Simulation summary

crystal  space group  theory  enthalpy of formation [eV atom⁻¹]
GaAlBAs3  Imm2  hybrid DFT (HSE06)  -0.21